Computed values

compound; space group; case; observed; method; remark; result
Hf3Ti2TaN6; C2/m; (010) surface, 4.7 Å film; -; HISS; -; DOS within ~0.2 eV of EF 0.513 states/eV per atom
YScAu2Ge2; P3m1, No. 156; (11-20) slab, 6.5 Å slab; -; r2SCAN; -; "mean nearest-neighbour distance 2.690 Å; height difference between the highest and lowest nuclei in the film 5.000 Å; shortest nearest-neighbor distance 2.572 Å"
BaRh2Zn2; I4/mmm; (100) surface, 9.0 Å film; -; r2SCAN; -; "mean nearest-neighbour distance 2.587 Å; height difference between the highest and lowest nuclei in the film 7.423 Å; shortest nearest-neighbor distance 2.462 Å"
LaPo; Fm-3m; -; -; rev-vdW-DF2; -; atomic volume 37 Å3/atom
CsYZnTe3; Cmcm, No. 63; Y-site Ca, site fraction 1/6; -; HSE06; -; "computed maximum bandgap in the neighbourhood of the Fermi energy 2.108 eV; computed HOMO-LUMO gap 0.000 eV"
YSc2In3N6; Pmm2, No. 25; neutral Y-on-In antisite (site 1 of 3), 24-atom supercell, elemental reference states; -; SevenNet-0 (machine-learned potential); -; E_form -3.8 eV
cubic HgTe; F-43m, No. 216; Hg-site Fe, site fraction 1/16; -; PBEsol; doubtful: the moment doesn't fit the electron count, so bands are partly filled on this k-mesh; "net spin magnetisation per cell 3.848 Bohr magnetons; highest spin moment of any atom 2.968 Bohr magnetons"
Ta4Nb; I4/m; (001) surface, 8.2 Å film; -; PBEsol; -; electron work function 3.8 eV
HgZn2S2Se; P3m1; (11-20) surface, 7.9 Å film; -; PBEsol; -; E_vac − E_CBM 4.3 eV
SrYPt2P2; P-3m1, No. 164; neutral B interstitial defect, 24-atom supercell, elemental reference states; -; HSE06; doubtful: it includes the strain energy of another functional's geometry; E_form 2.0 eV
Nb5B2As; Fmmm; neutral B-on-As antisite, 32-atom cell, from the pure elements; -; PBEsol; -; E_form 1.5 eV
HfPd9Sn2; P4/mmm, No. 123; Sn-site Sb, site fraction 1/4; -; r2SCAN+D3(BJ)-ATM; -; energy of substitution 0.6 eV
NiZrP2; P4/nmm, No. 129; (100) slab, 3.6 Å slab; -; AM05; -; computed E_gap 0.0 eV
Sr2NiCu3Si2; P3m1; (11-20) surface, 8.1 Å film; -; HSE06; -; electron work function 3.3 eV
Y4CuIn; P2_1/m, No. 11; (100) slab, 10.4 Å slab; -; r2SCAN; -; electron work function 3.2 eV
Co5GeSi4; P4/m; -; -; PBEsol; -; bulk modulus B 199 GPa
Be4B; P4/nmm, No. 129; (100) slab, 8.3 Å slab; -; r2SCAN; -; DOS within ~0.2 eV of EF 0.171 states/eV per atom
body-centered cubic V; -; Pd substitutional, site fraction 1/32; -; r2SCAN+D3(BJ)-ATM; -; DOS within ~0.4 eV of EF 1.428 states/eV per atom
NaBaAgSnSe4; I-4; (100) surface, 3.7 Å film; -; PBEsol+D3(BJ)+SOC; -; ionization potential (IP) 5.9 eV
ZrVO4; C2/m, No. 12; O-site F (site 2 of 4), with 12.5% fluorine; -; r2SCAN; -; "net spin magnetisation per cell 3 Bohr magnetons; highest spin moment of any atom 1.602 Bohr magnetons"
ScTiPd6; P4/mmm, No. 123; -; -; AM05; doubtful; DOS within ~0.4 eV of EF 0.592 states/eV per atom
TlMnAsI6; P312, No. 149; -; -; PBEsol+DMFT; -; "maximum PM-phase persistent d-shell moment 4.861 Bohr magnetons; maximum equal-time d-shell moment 4.875 Bohr magnetons"
TiAg4; I4/m, No. 87; (100) slab, 6.4 Å slab; -; HSE06; -; computed E_gap 0.0 eV
Ti3Cr3CN5; P3m1, No. 156; -; -; LDA; not the ground state; "DOS within ~0.4 eV of EF 0.657 states/eV per atom; spin polarization ratio near the Fermi energy 35.75 %; highest spin moment of any atom 2.397 Bohr magnetons"
Sc2Ir6B; Fm-3m, No. 225; Sc-site Nb, site fraction 1/8; -; rev-vdW-DF2; -; DOS within ~0.4 eV of EF 0.412 states/eV per atom
Ti4CO; I4_1md, No. 109; (110) slab, 4.9 Å slab; -; SOGGA; -; electron work function 3.3 eV
Cu2HgBr3I; P1, No. 1; I-site Te, site fraction 1/5; -; r2SCAN+D3(BJ)-ATM; -; "net spin magnetisation per cell 0.957 Bohr magnetons; highest spin moment of any atom 0.159 Bohr magnetons"
NaMn3O6; C2/m, No. 12; (010) slab, 12.6 Å slab; -; HSE06; -; net spin moment 0.9 μ_B/atom
PtPbAsO6; P312; neutral Pt interstitial, 27-atom cell; -; PBEsol; -; DOS within ~0.4 eV of EF 0.310 states/eV per atom
Y3Pd12Ag; P4/mmm, No. 123; neutral vacant Y site (site 2 of 2), supercell size: 32 atoms; -; r2SCAN+rVV10; -; DOS within ~0.4 eV of EF 0.725 states/eV per atom
Mg2SiO4; Cmc2_1, No. 36; Si-site Cr, site fraction 1/6; undoped Mg2SiO4 (forsterite, Pnma): optical gap 7.5 eV (single crystal, onset of absorption, possibly excitonic, band gap may be higher, optical transmission); HSE06; -; "computed maximum bandgap in the neighbourhood of the Fermi energy 2.716 eV; computed HOMO-LUMO gap 2.716 eV; net spin magnetisation per cell 2 Bohr magnetons"
Zr3Pd2In; P4/mmm; (110) surface, 8.9 Å film; -; HSE06; -; DOS within ~0.2 eV of EF 0.806 states/eV per atom